| Compound | Case | Theory | Remark | log10 of the uptake rate on NiAl(110) over that on SiO2 at 150 °C | log10 of the uptake rate on NiAl(110) over that on SiO2 at 250 °C | log10 of the uptake rate on NiAl(110) over that on SiO2 at 350 °C |
|---|---|---|---|---|---|---|
| bare NiAl(110) against amorphous SiO2 terminated by 4.1 OH per nm² | initial uptake of tetrakis(ethylmethylamido)hafnium with no inhibitor, precursor supplied at 10 Pa | transition-state theory on rev-vdW-DF2//r²SCAN+rVV10 (no better than guessing on published processes) | this method missed its lab check on sticking probabilities; first steps on ideal surfaces, not a film's selectivity; one patch of a glass that a learned potential made; the slab has a lower form; this approach missed its lab check on selectivity; uptake on NiAl(110) may be too high; uptake on SiO2 may be too high | 0.0 | 0.0 | -0.7 |